Formula & Space group & Functional & Remark & net magnetization [μB/atom] \\
\hline
orthorhombic AlCrLi3O5 & Pna2_1 & r2SCAN+U & the magnetic order is undecided & 0.2 \\
rhombohedral GaMgNbO6Zn & R3 & GGA-PBEsol & - & 0.0 \\
antiperovskite Mn3RhN & Pm-3m & r²SCAN & - & 0.0 \\
cubic Cu3O12Os4 & Im-3 & r2SCAN+U & - & 0.0 \\